Calculated properties

| crystal | symmetry | system | method | calculated energy band gap [eV] |
|---|---|---|---|---|
| triclinic MoBi<sub>14</sub>O<sub>24</sub> | P1, no. 1 | start: r²SCAN | GW (G0W0@r²SCAN) | 4.1 |
| monoclinic Sn<sub>7</sub>HfBa<sub>16</sub>O<sub>32</sub> | C2/m, no. 12 | - | r²SCANh | 4.5 |
| Ge4Se9 | Pca21 | - | HSE06+D3 | 2.2 |
| monoclinic Cr<sub>4</sub>Sn<sub>3</sub>GeP<sub>8</sub>O<sub>32</sub> | Cm, no. 8 | - | r²SCAN+U | 0.5 |
| trigonal NaAsTeO<sub>6</sub> | P-31c, no. 163 | - | r²SCAN | 3.6 |
| tetragonal SnBeCu<sub>2</sub>Te<sub>4</sub> | I-4, no. 82 | - | HSEsol | 0.9 |
| MgHgO2 | R-3m | - | an optimally tuned hybrid with spin-orbit coupling | 3.6 |
| tetragonal Nb<sub>2</sub>Ca<sub>3</sub>O<sub>8</sub> | I4<sub>1</sub>/a, no. 88 | - | HSE06 | 5.3 |
| monoclinic CuNb<sub>2</sub>Si<sub>2</sub> | C2/m, no. 12 | - | r²SCAN | 0.0 |
| monoclinic NbMg<sub>31</sub>C<sub>48</sub> | Cm, no. 8 | - | HSE06 | 1.3 |
| tetragonal In<sub>3</sub>CuSb<sub>2</sub>Te<sub>2</sub> | P-4m2, no. 115 | - | HSE06 | 0.5 |
| orthorhombic In<sub>3</sub>PS<sub>3</sub> | Pmn2<sub>1</sub>, no. 31 | - | DD-RSH-CAM with spin-orbit coupling | 2.1 |
| cubic CaSiO<sub>3</sub> perovskite | Pm-3m, no. 221 | - | DD-RSH-CAM | 7.4 |
| CuGa5Se8 | P-42m | - | HSE06 | 1.5 |
| orthorhombic SrNH | Pnma, no. 62 | - | r²SCAN | 2.4 |
| monoclinic AuAs<sub>2</sub> | C2/c, no. 15 | - | r²SCAN | 0.0 |